HSE06 run on Mg2Cd2HgTe5 (space group R3m), ε_biax = -2.4% in the (0001) plane finished: (0001) out-of-plane strain = 1.933 %
r²SCAN+D3(BJ) run on In2Bi2Se5 (space group P-3m1), ε_biax = -4.5% in the (0001) plane finished: (0001) out-of-plane strain = 5.474 %
r2SCAN run on Sc3In3GaN7 (space group R3m), +0.5% biaxial strain in the (0001) plane finished: (0001) out-of-plane strain = -0.232 %
HSE06 run on PbRuTeO6 (space group P312), ε_biax = -1% in the (0001) plane finished: (0001) out-of-plane strain = 1.062 %
r2SCAN run on Na2TaBiO6 (space group R3), ε_biax = +0.8% in the (0001) plane finished: (0001) out-of-plane strain = -0.754 %
r2SCAN run on Sn9Si (space group R3m), ε_biax = +1% in the (0001) plane finished: (0001) out-of-plane strain = -0.474 %
r2SCAN run on HfMoSi2C4 (space group P3m1), ε_biax = -1% in the (0001) plane finished: (0001) out-of-plane strain = 0.548 %
HSE06 run on NaIrTe2 (space group P63/mmc), ε_biax = -1.5% in the (0001) plane finished: (0001) out-of-plane strain = 1.326 %
HSE06+D3 run on LaPtI (space group P-3m1), ε_biax = +0.75% in the (0001) plane finished: (0001) out-of-plane strain = -0.843 %
r2SCAN run on Mg3Ga2O6 (space group R3m), ε_biax = -2.4% in the (0001) plane finished: (0001) out-of-plane strain = 1.797 %
r²SCAN+D3(BJ) run on W3MoS3Se5 (space group P3m1), ε_biax = -1% in the (0001) plane finished: (0001) out-of-plane strain = 0.399 %
r2SCAN run on ilmenite-type ZnTiO3 (space group R-3), +1.2% biaxial strain in the (0001) plane finished: (0001) out-of-plane strain = -0.981 %